Formula	Symmetry	System	Functional	Remark	Result
As2Se3	#12	Au_i center	r2SCAN+rVV10	-	d_min(Au–Se), q = +1 2.42 Å; d_min(Au–Se), q = -1 2.46 Å
AsGeSe	#52	Au_i center	DD-RSH-CAM	this charge state isn't settled	d_min(Au–Se), q = -2 2.42 Å